First-principles data

When the reaction Ru(chd)(CO)* → Ru(chd)* + CO* on Ru(0001) (chd: 1,3-cyclohexadiene) is calculated with harmonic transition-state theory on r²SCAN+rVV10//rev-vdW-DF2 (remark: the same calculation in rev-vdW-DF2 missed its lab check on barriers; an adsorbate's ring lies on the surface, and has nearly left its metal), the log₁₀ of the forward rate constant kf (s⁻¹) at 200 °C is 6.5, the log₁₀ of the forward rate constant kf (s⁻¹) at 300 °C is 7.8 and the log₁₀ of the forward rate constant kf (s⁻¹) at 400 °C is 8.8.